Calculated properties

## hydroxylated α-Al2O3(0001), with 15.3 bridging OH per nm², O atom (bonded to C and Ta; accepting 2 H bonds from O; one of 5 alike) of intact adsorbed Ta(OEt)5, coverage 0.73 per nm²
r2SCAN ΔSCF on r2SCAN+rVV10 geometries results
remark: not checked against measurements
core-level O 1s binding-energy shift (relative to O bonded to C and Ta in gaseous Ta(OEt)5): -0.97 eV
initial-state part of the O 1s shift (relative to O bonded to C and Ta in gaseous Ta(OEt)5): -0.13 eV
final-state (screening) part of the O 1s shift (relative to O bonded to C and Ta in gaseous Ta(OEt)5): -0.84 eV

## Ge(111), with one H on each top Ge atom, etch step (*Ge)3GeCl + H2O(g) → (*Ge)2GeCl(OH) + *GeH (H2O breaking the Ge-Ge back bond), 1.25 nm² cell
ωB97M-V//r2SCAN+rVV10 results
remark: not checked against measurements
adsorption energy before reaction (negative if bound): -0.21 eV
reaction energy from the separated reactants to the product: 0.81 eV